First-principles data

| crystal | symmetry | method | result |
|---|---|---|---|
| Au1 Bi1 Sn1 Te3 | P2₁/m, monoclinic | r2SCAN+rVV10 | band gap pressure coefficient -56.7 meV/GPa; theoretical band gap volume deformation potential 1.70 eV; B 30.1 GPa |
| Al1 Cu1 | Cm, monoclinic | DFT (r2SCAN) | interband contribution to ε2 at 0.5 eV 101; interband contribution to ε2 at 0.75 eV 47; interband contribution to ε2 at 1 eV 50; interband contribution to ε2 at 1.25 eV 54; interband contribution to ε2 at 1.5 eV 53; interband contribution to ε2 at 2 eV 38 |
| Bi1 Pt4 Sn3 Sr2 | P4̄m2, tetragonal | DFT (r2SCAN) | D(EF) 0.45 per eV per atom |
| F6 Mg1 Ni1 | R3̄m, rhombohedral | r2SCAN+U+rVV10 | average Mg Bader charge 1.80 e; average Ni Bader charge 1.84 e; average F Bader charge -0.61 e |
| Cd1 Cl6 Rb1 Tl1 | P312, trigonal | r2SCAN+rVV10 shifted to the HSE06 gap | optical absorption edge at 1 μm⁻¹ (direct transitions only) 3.88 eV; theoretical excess of the optical onset over the energy gap 0.21 eV; optical absorption edge at 10 μm⁻¹ (direct transitions only) 4.22 eV; α at 589 nm (direct transitions only) 0.00 per μm; ideal solar conversion efficiency of a 0.5 micron thick PV cell without phonon-assisted absorption 0.2 % |
| Al3 Ge1 La2 Pd4 | P4̄m2, tetragonal | DFT (r2SCAN) | bare conduction-electron plasma energy Ep 4.17 eV; lowest unscreened intraband plasma energy over electric-field directions 2.80 eV; lowest plasmon frequency 12.31 eV; localised surface plasmon Q factor (−ε1/ε2) for 633 nm light 0.55; solar absorptance αs (opaque) 36 %; T_lum (film thickness 10 nm) 36 % |
| Co1 Eu1 H6 Na1 | F4̄3m, cubic | DFT (r2SCAN) | intensity reflection coefficient at 450 nm 14 %; intensity reflection coefficient at 550 nm 10 %; intensity reflection coefficient at 633 nm 9 %; intensity reflection coefficient at 650 nm 9 % |
| Br3 Cl1 Th1 | C2/m, monoclinic | r2SCAN+rVV10 | V/N 32 Å3/atom |